{"formula": "Hf2Ti2N3Cl2", "sg": "P-3m1, no. 164", "case": "spin-orbit: if heavy", "xc": "Eliashberg theory (on r²SCAN's linear response, with PBEsol's spin-orbit correction)", "Tc from the isotropic Eliashberg equations using r2SCAN with any SOC correction applied [K]": 3.4, "superconducting transition temperature from anisotropic Eliashberg theory in r2SCAN, including any correction for spin-orbit coupling [K]": 4.0, "electron-phonon mass enhancement parameter λ at the r2SCAN level, after any spin-orbit coupling correction": 0.58, "logarithmic average phonon frequency ω_log in r2SCAN, including any spin-orbit correction [meV]": 23.2, "Sommerfeld coefficient γ (r2SCAN, SOC-corrected where applicable) [mJ/(mol K²)]": 11.92, "clean-limit London penetration depth (r2SCAN, with any spin-orbit correction) [nm]": 69}
{"formula": "Li2MgB4", "sg": "R-3m, no. 166", "case": "spin-orbit: if heavy", "xc": "isotropic Eliashberg theory in r²SCAN", "Tc from the isotropic Eliashberg equations using r2SCAN with any SOC correction applied [K]": 8.7}
{"formula": "TiNb3", "sg": "Immm, no. 71", "case": "spin-orbit: if heavy", "xc": "isotropic Eliashberg theory in r²SCAN", "Tc from the isotropic Eliashberg equations using r2SCAN with any SOC correction applied [K]": 18.9}
{"formula": "Be5Al3B4", "sg": "P-43m, no. 215", "case": "spin-orbit: if heavy", "xc": "isotropic Eliashberg theory in r²SCAN", "Tc from the isotropic Eliashberg equations using r2SCAN with any SOC correction applied [K]": 0.0}
{"formula": "HfZr2TiN4", "sg": "P4/mmm", "case": "spin-orbit: if heavy", "xc": "Eliashberg theory (on r²SCAN's linear response, with PBEsol's spin-orbit correction)", "Tc from the isotropic Eliashberg equations using r2SCAN with any SOC correction applied [K]": 17.3, "superconducting transition temperature from anisotropic Eliashberg theory in r2SCAN, including any correction for spin-orbit coupling [K]": 18.0, "λ": 1.11, "logarithmic average phonon frequency ω_log [meV]": 21.9, "Sommerfeld coefficient γ (r2SCAN, SOC-corrected where applicable) [mJ/(mol K²)]": 14.71, "clean-limit London penetration depth (r2SCAN, with any spin-orbit correction) [nm]": 37}
{"formula": "Nb4ZnGa9", "sg": "Cmmm, no. 65", "case": "spin-orbit: if heavy", "xc": "isotropic Eliashberg theory in r²SCAN", "Tc from the isotropic Eliashberg equations using r2SCAN with any SOC correction applied [K]": 2.5}
{"formula": "Ba2Ni2Cu", "sg": "P-3m1, no. 164", "case": "spin-orbit: if heavy", "xc": "isotropic Eliashberg theory in r²SCAN", "Tc from the isotropic Eliashberg equations using r2SCAN with any SOC correction applied [K]": 0.0}
{"formula": "IrO3 (iridium(VI) oxide)", "sg": "R-3c, no. 167", "case": "spin-orbit: if heavy", "xc": "Eliashberg theory (on r²SCAN's linear response, with PBEsol's spin-orbit correction)", "Tc from the isotropic Eliashberg equations using r2SCAN with any SOC correction applied [K]": 0.7, "superconducting transition temperature from anisotropic Eliashberg theory in r2SCAN, including any correction for spin-orbit coupling [K]": 0.7, "λ": 0.40, "logarithmic average phonon frequency ω_log [meV]": 38.5, "Sommerfeld coefficient γ (r2SCAN, SOC-corrected where applicable) [mJ/(mol K²)]": 4.36, "clean-limit London penetration depth (r2SCAN, with any spin-orbit correction) [nm]": 96}
{"formula": "L12 titanium trialuminide", "sg": "Pm-3m, no. 221", "case": "spin-orbit: if heavy", "xc": "isotropic Eliashberg theory in r²SCAN", "Tc from the isotropic Eliashberg equations using r2SCAN with any SOC correction applied [K]": 0.0}
{"formula": "ZrTiOs2", "sg": "Fm-3m, no. 225", "case": "spin-orbit: if heavy", "xc": "Eliashberg theory (on r²SCAN's linear response, with PBEsol's spin-orbit correction)", "Tc from the isotropic Eliashberg equations using r2SCAN with any SOC correction applied [K]": 0.0, "superconducting transition temperature from anisotropic Eliashberg theory in r2SCAN, including any correction for spin-orbit coupling [K]": 0.0, "electron-phonon mass enhancement parameter λ at the r2SCAN level, after any spin-orbit coupling correction": 0.08, "logarithmic average phonon frequency ω_log in r2SCAN, including any spin-orbit correction [meV]": 21.5, "Sommerfeld coefficient γ (r2SCAN, SOC-corrected where applicable) [mJ/(mol K²)]": 1.28, "λep⟨(ħω)²⟩ [meV²]": 46}
{"formula": "PaC (protactinium carbide)", "sg": "Fm-3m, no. 225", "case": "spin-orbit: if heavy", "xc": "Eliashberg theory (on r²SCAN's linear response, with PBEsol's spin-orbit correction)", "Tc from the isotropic Eliashberg equations using r2SCAN with any SOC correction applied [K]": 5.4, "superconducting transition temperature from anisotropic Eliashberg theory in r2SCAN, including any correction for spin-orbit coupling [K]": 7.2, "λ": 0.63, "logarithmic average phonon frequency ω_log [meV]": 27.8, "Sommerfeld coefficient γ (r2SCAN, SOC-corrected where applicable) [mJ/(mol K²)]": 5.75, "clean-limit London penetration depth (r2SCAN, with any spin-orbit correction) [nm]": 46}
{"formula": "RuB2", "sg": "Pmmn", "case": "spin-orbit: if heavy", "xc": "isotropic Eliashberg theory in r²SCAN", "Tc from the isotropic Eliashberg equations using r2SCAN with any SOC correction applied [K]": 0.5}